Calculated properties

non-crystalline SiCN hydrogenated to 39 at.% H (cell formula Si<sub>36</sub>N<sub>22</sub>C<sub>28</sub>H<sub>54</sub>), one CH4 molecule, lowest-energy site in one cell, centered 2.33 Å from the nearest atom of the pristine glass, shortest H–H contact 2.15 Å; PBE0-D3(BJ) on r²SCAN+rVV10 geometries (remark: not checked against measurements; the glass is a bond-switching model); solution energy (from the free gas, negative if bound): -0.24 eV
amorphous SiOCN network in which 11% of the atoms are hydrogen (simulation cell Si<sub>40</sub>O<sub>40</sub>N<sub>18</sub>C<sub>10</sub>H<sub>14</sub>), one triplet O2 molecule, at the minimum-energy site of one simulation cell, centre 2.92 Å from the closest atom of the guest-free glass, closest contact O···H = 2.56 Å; r²SCAN+rVV10 (remark: not checked against measurements; the glass is a bond-switching model; the search can miss sites where the gas takes an electron or reacts); solution energy (from the free gas, negative if bound): -0.32 eV; zero-point correction to the solution energy: 0.02 eV
copper (Cu) [Fm-3m, #225], one iodine atom captured by a single vacancy, I coordinated by 12 Cu, vacancy formation energy included, I from HI releasing H<sub>2</sub>; r2SCAN (remark: not checked against measurements); solution energy (without zero-point energy): 3.03 eV; solution energy (with zero-point energy): 3.04 eV
titanium disilicide (TiSi<sub>2</sub>) [Fddd, #70], bound H–vacancy pair, with the vacancy on the Si site,, H coordinated by 1 Si and 2 Ti, vacancy formation energy included, H referenced to H<sub>2</sub> gas and removed Si to elemental Si; r²SCAN+rVV10 on rescaled r²SCAN geometries (remark: not checked against measurements); solution energy (without zero-point energy): 2.33 eV; solution energy (with zero-point energy from r2SCAN): 2.36 eV
titanium carbosilicide (Ti<sub>3</sub>SiC<sub>2</sub>) [P6<sub>3</sub>/mmc, #194], W<sub>Ti</sub> center, most stable of the symmetry-inequivalent sites; PBEsol on r²SCAN geometries (remark: not checked against measurements); solution energy (against bulk W and bulk Ti): 0.91 eV
ruthenia (RuO<sub>2</sub>) [P4<sub>2</sub>/mnm, #136], bound H–vacancy pair, with the vacancy on the O site,, H with 3 Ru and 1 O neighbors, including O vacancy formation, chemical potentials from gaseous H<sub>2</sub> for H and the pure element for O; r²SCAN+rVV10 on rescaled r²SCAN geometries (remark: not checked against measurements; run without spin, though r2SCAN would give the crystal moments); solution energy (without zero-point energy): 2.70 eV; solution energy (with zero-point energy from r2SCAN): 2.74 eV
scandium trialuminide (Al<sub>3</sub>Sc) [Pm-3m, #221], bound B–vacancy pair, with the vacancy on the Al site,, B coordination: 4 Al + 4 Sc, vacancy E<sub>f</sub> included, reference states: α-B (rhombohedral) and pure Al; PBEsol on rescaled r²SCAN geometries (remark: not checked against measurements); solution energy (without zero-point energy): 2.29 eV
intermetallic Ni<sub>2</sub>Al<sub>3</sub> [P-3m1, #164], H<sub>i</sub> center, energetically preferred site, H with 1 Ni and 1 Al neighbors, referenced to H<sub>2</sub> gas; RPBE on rescaled r²SCAN geometries (remark: not checked against measurements); solution energy (without zero-point energy): 0.50 eV; solution energy (with zero-point energy from r2SCAN): 0.57 eV
barium interstitial in methylated silica glass (SiCOH) with two methyls per three silicon atoms, q = 0, average of the lowest-energy sites of the cells; r2SCAN (remark: not checked against measurements; the glass is a bond-switching model); solution energy (against bulk Ba): -0.07 eV; solution energy (against a free Ba atom): -2.08 eV
iridium interstitial in amorphous HfSiO<sub>4</sub>, net charge +2, Fermi energy at midgap, cell average over ground-state sites; r²SCAN+rVV10 on r²SCAN geometries (remark: not checked against measurements; a learned potential made the glass); solution energy (against bulk Ir): 4.23 eV; solution energy (against a free Ir atom): -3.34 eV
amorphous Si<sub>40</sub>O<sub>70</sub> (SiOₓ, x = 1.75), one H2O molecule, at the minimum-energy site of one simulation cell, centre 2.71 Å from the closest atom of the guest-free glass, closest contact H···O = 2.06 Å; r²SCAN on r²SCAN+rVV10 geometries (remark: not checked against measurements; the glass is a bond-switching model); solution energy (from the free gas, negative if bound): -0.50 eV
titanium aluminum carbide (Ti<sub>2</sub>AlC) [P6<sub>3</sub>/mmc, #194], bound B–vacancy pair, with the vacancy on the Al site,, B coordination: 4 Al + 4 Ti, vacancy E<sub>f</sub> included, reference states: α-B (rhombohedral) and pure Al; PBEsol on rescaled r²SCAN geometries (remark: not checked against measurements); solution energy (without zero-point energy): 2.41 eV
Al [Fm-3m], interstitial B, most stable site, B next to 6 Al, B taken from B2H6 with release of H2; r²SCAN+rVV10 on rescaled r²SCAN geometries (remark: the same calculation in r2SCAN missed its lab check on heats of solution); solution energy (without zero-point energy): 1.57 eV; solution energy (with zero-point energy from r2SCAN): 1.24 eV
an extra Zn atom in amorphous SiO2 with one OH group to six Si, charge +2, Fermi level at mid-gap, mean over cells' lowest sites; HSE06 on r²SCAN geometries (remark: not checked against measurements; the glass is a bond-switching model); solution energy (against a free Zn atom): 0.21 eV
iridium(IV) oxide (IrO<sub>2</sub>) [P4<sub>2</sub>/mnm, #136], Cu<sub>O</sub> center; PBEsol on r²SCAN geometries (remark: not checked against measurements; a structure wasn't relaxed in its final electronic state); solution energy (against bulk Cu and O2): 4.96 eV
molybdenum (Mo) [Im-3m, #229], Si<sub>Mo</sub> center; RPBE on r²SCAN geometries (remark: not checked against measurements); solution energy (against bulk Si): -0.48 eV
interstitial Cu in OH-containing a-SiO<sub>2</sub> at one OH group per six Si, net charge +2, Fermi energy at midgap, cell average over ground-state sites; DD-PBE0 on r²SCAN geometries (remark: not checked against measurements; the glass is a bond-switching model); solution energy (against a free Cu atom): -1.00 eV
interstitial Li atom in borosilicate glass with a B:Si ratio of 4:15, net charge +1, Fermi energy at midgap, cell average over ground-state sites; r²SCAN+rVV10 on r²SCAN geometries (remark: not checked against measurements; the glass is a bond-switching model); solution energy (against bulk Li): -1.75 eV; solution energy (against a free Li atom): -3.37 eV
amorphous SiO<sub>2</sub> network averaging 1/6 OH group per Si atom (model stoichiometry Si<sub>36</sub>O<sub>75</sub>H<sub>6</sub>), one CO molecule, at the minimum-energy site of one simulation cell, centre 3.06 Å from the closest atom of the guest-free glass, closest contact C···H = 2.16 Å; r²SCAN+rVV10 (remark: not checked against measurements; the glass is a bond-switching model); solution energy (from the free gas, negative if bound): -0.34 eV; zero-point correction to the solution energy: 0.04 eV
intermetallic IrAl [Pm-3m, #221], N<sub>i</sub> center, energetically most favorable site, N supplied by NH<sub>3</sub> precursor, H<sub>2</sub> given off; RPBE on rescaled r²SCAN geometries (remark: not checked against measurements; the real crystal is probably full of vacancies, unlike this ideal one); solution energy (without zero-point energy): 4.16 eV; solution energy (with zero-point energy from r2SCAN): 3.77 eV
NiAl [Pm-3m], Na on Ni's site; optB86b-vdW on r²SCAN geometries (remark: not checked against measurements); solution energy (against bulk Na and bulk Ni): 3.23 eV
copper interstitial in methylated silica glass (SiCOH) with two methyls per three silicon atoms, net charge +2, Fermi energy at midgap, cell average over ground-state sites; r2SCAN (remark: not checked against measurements; the glass is a bond-switching model); solution energy (against bulk Cu): 5.45 eV; solution energy (against a free Cu atom): 1.55 eV
non-crystalline Ga<sub>2</sub>O<sub>3</sub>, one H2O molecule, at the minimum-energy site of one simulation cell, centre 2.3 Å from the closest atom of the guest-free glass, closest contact H···O = 1.68 Å; rev-vdW-DF2 on r²SCAN+rVV10 geometries (remark: not checked against measurements; a learned potential made the glass; for the intact gas, which may also react with the glass); solution energy (from the free gas, negative if bound): -0.65 eV
borophosphosilicate glass with three B and two P to 14 Si (modelled as Si28B6P4O75), one Cl2 molecule, at one cell's lowest site, centred 2.94 Å from the nearest atom of the undisturbed glass, closest contact Cl to O 2.81 Å; r²SCAN on r²SCAN+rVV10 geometries (remark: not checked against measurements; the glass is a bond-switching model); solution energy (from the free gas, negative if bound): -0.08 eV